At the r²SCAN level, ZrN (Fm-3m, #225) (under uniaxial tension along [211], all other stress components relaxed) shows an interatomic distance of the most elongated Zr-N neighbor pair at 0% strain in tension of 2.293 angstrom, an interatomic distance of the most elongated Zr-N neighbor pair at 1% strain in tension of 2.303 angstrom, an interatomic distance of the most elongated Zr-N neighbor pair at 2.5% strain in tension of 2.320 angstrom, an interatomic distance of the most elongated Zr-N neighbor pair at 5% strain in tension of 2.350 angstrom, an interatomic distance of the most elongated Zr-N neighbor pair at 7.5% strain in tension of 2.385 angstrom and an interatomic distance of the most elongated Zr-N neighbor pair at 10% strain in tension of 2.426 angstrom.